ordered In<sub>0.5</sub>Al<sub>0.5</sub>Au (#123) | MACE-MPA-0 (machine-learned potential) (remark: doubtful: it relaxed to a cell whose proportions differ from the given one's by over 8%) | formation energy: -0.13 eV per atom
V6ZnAu (Pm-3) | r2SCAN+rVV10 | magnetic moment: 0.39 μB per atom
ordered Si<sub>0.25</sub>Sn<sub>0.75</sub>O<sub>2</sub> (#12) | r2SCAN | volume: 10.9 Å³ per atom
BrCsF<sub>2</sub>Sn (#8) | PBEsol | lowest optical phonon at the zone centre (negative if imaginary): 46.00 cm⁻¹
Rb<sub>2</sub>KTlI<sub>4</sub> (rubidium potassium thallium iodide) (No. 10), uniaxial [100] strain of -2.4% | r2SCAN | computed band gap: 3.89 eV
AlPd<sub>2</sub>Ta (#123) | HSE06 | computed band gap: 0.00 eV
Ba6ZrSe5S3 (Fmm2) | SG4 | formation energy: -1.89 eV per atom
Na2LiSb (P63/mmc) | vdW-DF-cx | volume: 26.3 Å³ per atom